Computed values

Calculations on NaYMnWO6 (P21) with r2SCAN yield a formation energy per atom of -2.70 eV atom⁻¹.